Computed values

Formula  Space group  System  Theory  Shortest P–P distance [Å]  Closest P···Al contact [Å]  Closest P···Ru contact [Å]  Shortest Al–Al distance [Å]  Closest Al···Ru contact [Å]  Shortest Ru–Ru distance [Å]
RuAl  Pm-3m  randomly placed P atoms on Al sites, 6.1 per 100 lattice sites, or 12% of the Al sites  PBEsol  3.06  2.88  2.35  2.81  2.47  2.66